Formula; Symmetry; Case; Functional; Remark; Result; experimental value
orthorhombic ZrNbW₂N₄; Pmm2; -; TM; -; DOS within ~0.2 eV of EF 0.286 states/eV per atom; -
monoclinic ScGaAu₂O₆; P2/m; -; GW (G0W0@HSE06); -; computed Eg (direct) 3.424 eV; -
monoclinic indium selenoiodide (InSeI); C2/m; -; r2SCAN+D3(BJ); -; enthalpy of formation -0.78 eV atom⁻¹; -
tetragonal ScTaAg; P4/nmm; -; HISS; -; computed band gap Eg 0.00 eV; -
VNb2TaC4; Pmm2; -; HSE06; -; computed band gap Eg 0.00 eV; -
trigonal ZnCd₃Te₄; P3m1; -; TM; -; computed band gap Eg 1.01 eV; -
tetragonal Al₃BN₂P₂; P4̄m2; +2.4% (001) biaxial strain; r2SCAN; -; volume per atom 13.2 Å³ per atom; -
tetragonal Ti₄VPd₃; P4/mmm; -; PBEsol; -; computed band gap Eg 0.00 eV; -
double perovskite strontium aluminum tantalate; Fm3̄m; +2% (110) biaxial strain; r2SCAN; -; static dielectric constant κ 28.1; unstrained Sr2AlTaO6 (Fm-3m): static permittivity 12
monoclinic LuSbI₆; C2; -1% (001) biaxial strain; rVV10; -; lowest Γ-point phonon frequency excluding acoustic modes (imaginary reported as negative) 36.26 1/cm; -
beta-PbO2; P42/mnm; -0.75% uniaxial strain along [100]; r2SCAN; -; computed band gap Eg 0.00 eV; unstrained PbO2 (β, P42/mnm): optical gap 1.7 eV
cubic Mg₂GeSe₄; Fd3̄m; under 1.5 GPa pressure; r2SCAN; without LO-TO splitting; highest phonon wavenumber at q = 0 (without LO–TO splitting) 329 1/cm; -